With r²SCAN, we obtain for a (001)-oriented surface of Al2Au4La3 in C2/m, No. 12 (top layer Au, then Al) an outward shift δz of outer Au atoms with respect to mid-slab of -0.45 Å. Calculations on a (0001)-oriented surface of Ag2Al2Bi2Cl8S3 in P-62c, No. 190 (top layer Cl, then Al) with r2SCAN+rVV10 yield an outward shift δz of outer Cl atoms with respect to mid-slab of 0.03 Å. With r²SCAN, we obtain for the (10-14) surface of Ba2NF in R-3m (ending in Ba over NF) an outward shift δz of outer Ba atoms with respect to mid-slab of -0.02 Å. With r2SCAN+rVV10, we obtain for a (110)-oriented surface of rock-salt PbPo (top layer PbPo, then PbPo) an outward shift δz of outer Pb atoms with respect to mid-slab of -0.22 Å and an outward shift δz of outer Po atoms with respect to mid-slab of 0.22 Å. With r²SCAN, we obtain for a (100)-oriented surface of PtSbSe in P2_13, No. 198 (top layer SbSe, then 2 Pt) an outward shift δz of outer Se atoms with respect to mid-slab of -0.06 Å and an outward shift δz of outer Sb atoms with respect to mid-slab of 0.06 Å. With r²SCAN, we obtain for the (001) surface of Ba6Ge5N2 in Pmmn (ending in 2 Ba over Ge) an outward shift δz of outer Ba atoms with respect to mid-slab of -0.25 Å. With r2SCAN+rVV10, we obtain for a (11-1)-oriented surface of C30H26Cu3N4O10 in P-1, No. 2 (top layer H (out of C2H2), then COH3 (out of C2O3H4), H, CO2H (out of C2O3H4), 2 C, O, CuH, H, C2H (out of C2H2) and C3NH) an outward shift δz of outer H atoms with respect to mid-slab of 0.02 Å. Calculations on a (110)-oriented surface of P2Pd in C2/c, No. 15 (top layer a half layer of Pd, then P) with r²SCAN yield an outward shift δz of outer Pd atoms with respect to mid-slab of -0.31 Å. With r²SCAN, we obtain for a (110)-oriented surface of Ag2Y in I4/mmm, No. 139 (top layer Ag2Y, then Ag2Y) an outward shift δz of outer Y atoms with respect to mid-slab of 0.10 Å and an outward shift δz of outer Ag atoms with respect to mid-slab of -0.12 Å. With r²SCAN, we obtain for a (112)-oriented surface of Mg5S4Se in I4/mmm, No. 139 (top layer a half layer of MgSe, then MgS) an outward shift δz of outer Mg atoms with respect to mid-slab of -0.04 Å and an outward shift δz of outer Se atoms with respect to mid-slab of 0.33 Å. Calculations on a (010)-oriented surface of Fe4ScSi2 in Pnnm, No. 58 (top layer a half layer of Sc, then Fe) with r²SCAN yield an outward shift δz of outer Sc atoms with respect to mid-slab of -0.24 Å. With r²SCAN, we obtain for a (100)-oriented surface of In9Ni4Pr11 in Cmmm, No. 65 (top layer 2 In (out of Ni2In2), then 2 Pr, Pr, 2 Ni (out of Ni2In2) and 2 In) an outward shift δz of outer In atoms with respect to mid-slab of -0.23 Å. Calculations on a (100)-oriented surface of AsMgNa in P4/nmm, No. 129 (top layer a half layer of AsMgNa, then AsMgNa) with r²SCAN yield an outward shift δz of outer Na atoms with respect to mid-slab of -0.21 Å, an outward shift δz of outer Mg atoms with respect to mid-slab of -0.12 Å and an outward shift δz of outer As atoms with respect to mid-slab of -0.11 Å. Calculations on the (10-10) surface of BaCa2Te3 in P-3m1 (ending in half a plane of BaTe over CaTe) with r2SCAN+rVV10 yield an outward shift δz of outer Te atoms with respect to mid-slab of -0.09 Å and an outward shift δz of outer Ba atoms with respect to mid-slab of 0.00 Å. With r2SCAN+rVV10, we obtain for a (001)-oriented surface of Cl5Cs2Dy in Pnma, No. 62 (top layer Cs, then Cl and 2 Cl) an outward shift δz of outer Cs atoms with respect to mid-slab of -0.16 Å. With r²SCAN, we obtain for a (01-12)-oriented surface of Al2Li3 in R-3m, No. 166 (top layer a half layer of Li, then Li and Al) an outward shift δz of outer Li atoms with respect to mid-slab of -0.24 Å.